Computed values

Ta2TiCo9 (#164), under uniaxial strain of +2.4% in the [0001] direction by DFT (PBE) → mean transverse strain -0.461 %
ZrTiN2 (P4/mmm), +1% uniaxial strain along [001] by DFT (PBE) → mean transverse strain -0.199 %
Sr2HfNbO6 (#123), under uniaxial strain of +2.25% in the [110] direction by DFT-LDA → mean transverse strain -0.411 %
FeI2 (P-3m1), +1% uniaxial strain along [11-20] by r2SCAN+rVV10 → mean transverse strain -0.240 %
NaLiNb2O6 (#146), under uniaxial strain of +2% in the [0001] direction by DFT (PBEsol) → mean transverse strain -0.495 %
ilmenite-type MnTiO3, under uniaxial strain of +1% in the [0001] direction by DFT (PBEsol) → mean transverse strain -0.258 %
CsNiCl3-type CsCdBr3, under uniaxial strain of +1% in the [0001] direction by DFT (PBEsol) → mean transverse strain -0.162 %
Ni6Al7In2 (#146), under uniaxial strain of +1.2% in the [1-100] direction by DFT (PBE) → mean transverse strain -0.287 %
Ni4AgZn5 (#123), under uniaxial strain of +0.75% in the [110] direction by DFT (PBE) → mean transverse strain -0.299 %
layered perovskite Sr2MoO4 (#139), under uniaxial strain of +1.2% in the [110] direction by DFT (PBEsol) → mean transverse strain -0.397 %
CdSnSb2 (#160), under uniaxial strain of +0.75% in the [1-100] direction by DFT (PBEsol) → mean transverse strain -0.292 %
ScInN2 (#123), under uniaxial strain of +0.5% in the [110] direction by r2SCAN meta-GGA → mean transverse strain -0.139 %
Bi3SbS3Te3 (#160), under uniaxial strain of -1% in the [1-100] direction by PBE+D3(BJ) → mean transverse strain 0.347 %
CdHgSSe (#156), under uniaxial strain of -1.5% in the [11-20] direction by DFT (PBE) → mean transverse strain 0.525 %
AlCu (#187), under uniaxial strain of -1% in the [1-100] direction by DFT (PBE) → mean transverse strain 0.320 %
InGa6Sb7 (#160), under uniaxial strain of -1% in the [11-20] direction by DFT (PBE) → mean transverse strain 0.251 %